- hexagonal WRh3(0001) in P6_3/mmc, hexagonal: r2SCAN work function φ 5.28 eV
- monoclinic Sc4Mg3Si2(001) in P2/m, monoclinic: r2SCAN work function φ 3.53 eV
- tetragonal WSi(104) in P4/mmm, tetragonal: r2SCAN work function φ 4.70 eV
- tetragonal Mn4RuSiB2(001) in I4/mcm, tetragonal: r2SCAN work function φ 4.42 eV